Simulation summary

## TiSi2 [Cmcm], off-center H on Si's site, the 4c Si site whose nearest neighbor is Si at 2.51 Å
RPBE results
remark: not checked against measurements
formation energy above that of the most favorable H site, at the Ti-rich extreme where the formation energy of a native defect falls to zero: 0.40 eV
formation energy above that of the most favorable H site, at the Si-rich extreme where the formation energy of a native defect falls to zero: 0.90 eV
formation energy above that of the most favorable H site, for chemical potentials at the middle of their allowed range: 0.40 eV